MnS2 in P-3m1 (at 300 K) was studied in r2SCAN+rVV10, where its κL equals 40 W/m·K, its isotopically pure lattice thermal conductivity equals 41 W/m·K, its lattice thermal conductivity at a grain size of 100 nm equals 22 W/m·K, its lattice contribution to the thermal diffusivity equals 20 mm²/s, its volumetric heat capacity at constant volume equals 2.00 MJ/(m³ K) and its heat-capacity-weighted anharmonic linewidth (% of frequency) equals 0.37.
Within r²SCAN, FeLaN2 in P3_121 is found to have a vibrational Helmholtz free energy at 50 K of 58 meV per atom, a vibrational Helmholtz free energy at 100 K of 56 meV per atom, a vibrational Helmholtz free energy at 200 K of 45 meV per atom, a vibrational Helmholtz free energy at 298 K of 26 meV per atom, a vibrational Helmholtz free energy at 600 K of -71 meV per atom and a vibrational Helmholtz free energy at 1000 K of -255 meV per atom.
In experiments on Nb2O5 (B, C2/c), the refractive index is 2.64 (at 632.8 nm). Nb2O5 in P2_12_12_1 was studied in HSE06, where its electronic part of the relative permittivity (εel) equals 4.22, its refractive index n equals 2.05, its optical birefringence equals 0.120, its normal-incidence reflectivity from ε∞ equals 0.119 and its αel equals 12.7 Å³ per formula unit.
Within r2SCAN with spin–orbit coupling, cubic GeTe in Fm-3m (remark: The undoped crystal's own electrons and holes change the coefficient by 10 μV/K or more up to 10¹⁸ per cm³ at 300 K, up to 10¹⁹ at 600 K and up to 10²⁰ at 900 K, and the second set's often at heavier doping and lower temperature too. Those values hang on the gap, and on giving electrons and holes the same relaxation time. r2SCAN can close a real gap. HSE06 gives these bands a gap of 0.29 eV) is found to have an intrinsic carrier density at 300 K of 1.1e+18 cm^-3, an intrinsic carrier density at 600 K of 1.1e+19 cm^-3 and an intrinsic carrier density at 900 K of 4.5e+19 cm^-3.